{"compound": "monoclinic Cs4BrClF2", "space_group": "P2/m", "method": "hybrid DFT (HSE06)", "computed least direct gap [eV]": 5.87, "computed band gap with spin-orbit coupling [eV]": 5.78}
{"compound": "Ba4Bi3FeO12", "space_group": "Im-3m", "method": "r2SCAN+U", "sizes of spin moments (with spin-orbit coupling, Fe) [μB]": 3.92, "net spin moment (with spin-orbit coupling) [μB per formula unit]": 4.47}
{"compound": "rhombohedral La2CSe", "space_group": "R-3m", "method": "DFT (r2SCAN)", "sunlight absorbed by an opaque piece [%]": 70, "daylight through a 10 nm film [%]": 60, "width of hyperbolic range [eV]": 0.00, "mean interband ε2 from 800 to 2500 nm": 7.5}
{"compound": "triclinic C11H7NO6", "space_group": "P-1", "method": "r2SCAN+rVV10", "mean Bader charge (C) [e]": 0.41, "mean Bader charge (H) [e]": 0.11, "mean Bader charge (O) [e]": -0.95, "mean Bader charge (N) [e]": 0.36}
{"compound": "orthorhombic NpBi2YO8", "space_group": "Cmmm", "method": "r2SCAN shifted to the HSE06 gap", "refractive index at long wavelengths": 2.31, "electronic permittivity": 5.35, "refractive index at 589 nm": 2.52, "birefringence at long wavelengths": 0.005, "birefringence at 589 nm": 0.151, "onset of direct absorption at 1 per μm [eV]": 2.46}
{"compound": "tetragonal TaSe4", "space_group": "P4/mcc", "method": "DFT (r2SCAN)", "width of hyperbolic range [eV]": 0.32, "mean interband ε2 from 800 to 2500 nm": 5.6}
{"compound": "Ba3Fe2Ta6O21", "space_group": "C2/c", "method": "r2SCAN+U", "electrons per atom (filled shells, O 2p)": 5.0, "band centre from the valence band top (filled shells, O 2p) [eV]": -2.46}
{"compound": "trigonal Ac2SiBr2", "space_group": "P-3m1", "method": "r2SCAN+rVV10", "formation energy [eV per atom]": -1.60}
{"compound": "tetragonal LiSiBO4", "space_group": "I-4", "method": "hybrid DFT (HSE06)", "computed least direct gap [eV]": 9.09, "computed band gap with spin-orbit coupling [eV]": 8.59}
{"compound": "rhombohedral PtPd2Mg4", "space_group": "R-3m", "method": "DFT (r2SCAN)", "width of hyperbolic range [eV]": 0.00, "mean interband ε2 from 800 to 2500 nm": 38}
{"compound": "tetragonal Sn2AlHf5", "space_group": "I4/mcm", "method": "DFT (r2SCAN)", "field gradient Vzz (Al) [×10²¹ V/m²]": 1.37, "field gradient's asymmetry (Al)": 0.00, "quadrupole coupling size (Al) [MHz]": 4.86, "highest NQR line (Al) [MHz]": 1.46, "field gradient Vzz (Sn) [×10²¹ V/m²]": 12.2, "field gradient's asymmetry (Sn)": 0.92}
{"compound": "tetragonal Au2Cu5Pd", "space_group": "I4/mmm", "method": "DFT (r2SCAN)", "unscreened plasma energy of free electrons [eV]": 7.10, "least unscreened plasma energy over polarisations [eV]": 6.76, "plasmonic quality −ε1/ε2 at 633 nm": 0.86, "sunlight absorbed by an opaque piece [%]": 27, "daylight through a 10 nm film [%]": 31, "width of hyperbolic range [eV]": 0.00}